mBEEF run on YCu₃Ga₂ in P6₃/mmc finished: density of electronic states g(E) within roughly 0.4 eV on either side of the Fermi level = 0.410 states/eV per atom
MS0 run on YPd₂Bi in P4/mmm finished: density of electronic states g(E) within roughly 0.4 eV on either side of the Fermi level = 0.497 states/eV per atom
HSE run on Hf₂Ti₂NiPd in Pmn2₁ finished: density of electronic states g(E) within roughly 0.4 eV on either side of the Fermi level = 0.552 states/eV per atom
HSE12s run on Ba₄Rh₂AuZn in P6̄m2 finished: density of electronic states g(E) within roughly 0.4 eV on either side of the Fermi level = 0.663 states/eV per atom
HSE run on Sc₂Se in P3̄m1, neutral Sc interstitial (Scᵢ), 27 atoms per supercell (remark: doubtful: a label or description may not fit the structure that was computed) finished: density of electronic states g(E) within roughly 0.4 eV on either side of the Fermi level = 0.671 states/eV per atom
r²SCAN run on SrCa3Mg4 in P4/mmm, neutral Ca vacancy (site 1 of 3), 32-atom cell finished: density of electronic states g(E) within roughly 0.4 eV on either side of the Fermi level = 0.835 states/eV per atom
HSE run on Ca₂Pt₄GaSn₃ in P4̄m2, neutral Ca vacancy (VCa), 30 atoms per supercell finished: density of electronic states g(E) within roughly 0.4 eV on either side of the Fermi level = 0.427 states/eV per atom
GGA-PBEsol run on Ir4NiCuGa2 in P4/mmm finished: density of electronic states g(E) within roughly 0.4 eV on either side of the Fermi level = 0.897 states/eV per atom, DOS spin polarization near EF = -6.62 %, largest local magnetic moment (spin contribution) = 0.697 μ_B
GGA-PBEsol run on Y₃Pd₂Si₃ in P2₁/m, Hf substituting for Y (HfY) (15-fold site), 1 out of 12 finished: density of electronic states g(E) within roughly 0.4 eV on either side of the Fermi level = 0.524 states/eV per atom
HSE run on SrTi₄O₈ in R3̄m, La substituting for Sr (LaSr), 1 out of 4 finished: density of electronic states g(E) within roughly 0.4 eV on either side of the Fermi level = 0.213 states/eV per atom
LDA run on Pt₂AgSe₄ in I4₁/amd, N substituting for Se (NSe), 1 out of 16 finished: density of electronic states g(E) within roughly 0.4 eV on either side of the Fermi level = 0.386 states/eV per atom
r2SCAN+SOC run on SrGaSi in I4₁md finished: density of electronic states g(E) within roughly 0.4 eV on either side of the Fermi level = 0.396 states/eV per atom